First-principles data

At the HSE level, a Cr-for-Al substitution (Cr<sub>Al</sub>) in AlN (charge 0, spin 3/2, about Cs symmetry, nucleus: Al with 4 N at 1.85 to 1.90 Å, 3.15 Å from the atom with the most spin, mean of 2 alike) (remark: the isotropic part lacks core polarization) shows a principal ²⁷Al hyperfine coupling of smallest magnitude of 3.88 MHz, an intermediate-magnitude principal component of A(²⁷Al) of 4.65 MHz and an aluminum-27 A-tensor principal value with the largest magnitude of 5.92 MHz.
At the HSE level, a N–vacancy defect pair (N<sub>O</sub>–v<sub>Al</sub>) in theta-Al<sub>2</sub>O<sub>3</sub> (charge -1, spin 1/2, on the Al site with 4 O at a mean 1.77 Å and the O site with 3 Al at a mean 1.79 Å, about C1 symmetry, nucleus: Al with 5 O at 1.82 to 1.97 Å and 1 N at 2.02 Å, part of the defect, 2.02 Å from the atom with the most spin) (remark: this charge is never the stable one; the isotropic part lacks core polarization) shows a principal ²⁷Al hyperfine coupling of smallest magnitude of -9.40 MHz, an intermediate-magnitude principal component of A(²⁷Al) of -13.2 MHz and an aluminum-27 A-tensor principal value with the largest magnitude of -13.7 MHz.